An O atom (bonded to 1 In, 2 Ga and 1 Zn; 2.80 Å from the defect) at an O vacancy holding one H (charge +1; as H on metal; the missing O was bonded to 2 Ga and 1 Zn; nearest metals Ga at 1.8 Å, Zn at 2.0 Å, Ga at 2.8 Å, In at 2.9 Å and In at 3.4 Å) in non-crystalline InGaZnO4 was studied in r2SCAN meta-GGA (remark: such values missed their lab check; a learned potential made the glass; includes a lasting rearrangement of the glass), where its quadrupole coupling C_Q of ¹⁷O equals 2.69 MHz and its field-gradient asymmetry η equals 0.67.